elemental silicon (Si) [Fd-3m], periodically ordered alloy containing 1 As_Si per 32 Si lattice sites, charge-neutral Si<sub>31</sub>As cell with I-43m symmetry, under [111] uniaxial tensile stress, remaining stresses zero by RPBE => true tensile stress (at 15% tensile strain) 15.9 GPa, true tensile stress (at 17.5% tensile strain) 16.1 GPa, true tensile stress (at 18.8% tensile strain) 16.0 GPa, true tensile stress (at 20% tensile strain) 14.5 GPa